DFT results

NbMo5 (Cmmm); r2SCAN+rVV10, for the best-conducting or the mean polarisation (remark: above a zero of ε1 at 2.11 eV that is too damped to count); energy of the lowest-lying plasmon mode for the most conducting or the mean polarization: 11.23 eV
normal spinel magnesium indate; DD-RSH-CAM with spin-orbit coupling; computed minimum direct energy gap less the fundamental gap with the dielectric-dependent range-separated hybrid DD-RSH-CAM: 0.00 eV
Sn3SiO8 (Immm), temperature: 300, mass of: Si, mass: 72.6; Boltzmann equation in r2SCAN, with Si's mass set to 72.6; directionally averaged κL at 300 K from the r2SCAN phonon BTE with one element's mass altered: 19.61 W/mK; largest principal value of the r2SCAN BTE lattice thermal conductivity tensor at 300 K with the mass of one element artificially altered: 25.52 W/mK; smallest principal component of the lattice thermal conductivity tensor at 300 K from the Boltzmann transport equation with r²SCAN and a modified mass for one element: 14.84 W/mK; r2SCAN-BTE phonon thermal conductivity anisotropy factor (highest/lowest direction) at 300 K after changing the atomic mass of one element: 1.72; orientationally averaged lattice thermal conductivity κl at 300 K with monoisotopic elements and mass substitution on one species (Peierls–Boltzmann equation, r2SCAN): 20.13 W/mK; mean fractional linewidth ⟨Γ/ω⟩ at T = 300 K from the phonon BTE (r2SCAN, one element assigned a different mass): 1.50 %
zirconium palladium carbide (Zr3PdC) (Cmcm), temperature: 300, mass of: C, mass: 36.0; Boltzmann equation in the hybrid HSE06, with C's mass set to 36; average phonon linewidth-to-frequency ratio at 300 K from the HSE06 Boltzmann transport equation with the mass of one element altered: 0.62 %; κC/(κP + κC) at T = 300 K (phonon BTE, HSE06, mass substitution on one element): 1.47 %; relative contribution of four-phonon processes to the scattering of heat-carrying modes at 300 K, from the HSE06 Boltzmann transport equation with the atomic mass of one element modified: 4.0 %; κL-weighted median phonon MFP at 300 K (HSE06 BTE, one element's atomic mass modified): 25.6 nm
cadmium zinc selenide (Cd4ZnSe5) (I-4), temperature: 300; r²SCAN; r2SCAN-BTE phonon thermal conductivity at 300 K, maximised over all directions: 5.72 W/mK; mean κ_lat at 300 K with no phonon–isotope scattering (r2SCAN phonon BTE): 5.41 W/mK; four-phonon (4ph) share of scattering among the phonons responsible for heat transport at 300 K from the Peierls–Boltzmann equation in r2SCAN: 21.3 %; Λ at κ_cum/κL = 0.5 (r2SCAN phonon BTE, 300 K): 185.1 nm; lattice thermal conductivity κa at 300 K from r2SCAN BTE calculations: 5.72 W/mK; κph(300 K) parallel to b from the Peierls–Boltzmann equation at the r²SCAN level: 5.72 W/mK
strontium lead nitride (Sr7Pb3N2) (Pmna), temperature: 300; Boltzmann equation in PET-MAD, on a structure that the potential relaxed and DFT didn't; mean relative phonon linewidth at 300 K (BTE, machine-learning potential): 2.64 %; MLIP-BTE ratio of four-phonon to total scattering for heat-conducting modes at T = 300 K: 10.9 %; cutoff MFP giving half of the total lattice thermal conductivity at 300 K by the BTE with a machine-learned force field: 10.6 nm
lithium beryllium arsenide (LiBeAs) (P4/nmm); r²SCAN; r2SCAN electron-phonon coupling constant λ at a doping of 0.1 holes per atom: 0.45; ω_log (r2SCAN, 0.1 holes/atom): 26.8 meV; r2SCAN superconducting transition temperature from anisotropic theory with 0.1 holes per atom: 2.1 K; r2SCAN-calculated critical temperature for superconductivity at a hole doping level of 0.1 per atom: 2.0 K
Ca2Ni2Zn (Immm); r²SCAN; mass per unit volume: 4.63 g cm⁻³; decomposition energy (negative if stable): -5 meV/atom; cohesive energy Ec: 3.18 eV atom⁻¹; D(EF): 0.51 per eV per atom
potassium lutetium zinc telluride (KLuZnTe3) (Cmcm); strained cells' stresses (r2SCAN+rVV10); longitudinal modulus M passed to AMSET: 43 GPa
FeZrSbO6 (P312); Boltzmann equation in r2SCAN+U (remark: without scattering by spins); κ_lat anisotropy ratio (max/min) at 300 K from BTE calculations using r2SCAN with a Hubbard U correction: 1.02; smallest eigenvalue of the κ_lat tensor (r2SCAN+U, T = 300 K): 12.77 W/mK; average lattice thermal conductivity at 300 K from the Boltzmann transport equation with r2SCAN+U: 12.86 W/mK
BaZn2Si2O7 (Cmcm); r²SCAN; r2SCAN-BTE phonon thermal conductivity at 300 K, maximised over all directions: 3.37 W/mK
LiY4Al3 (I4/mmm); r²SCAN; width of the photon-energy interval showing hyperbolic behaviour: 0.00 eV; CIELAB chroma C*ab: 4; L*: 80; CIE a*: 0.00; CIE b*: 4; plasma energy (minimum over polarisation directions): 1.82 eV